Mo3WOs2Te8 (P1); HSE06; formation energy: -0.3 eV/atom
B11 TiAg (P4/nmm), Co substituting for Ag, 1 in 16; HSE06; density of states within about 0.4 eV of the Fermi level: 0.344 states/eV per atom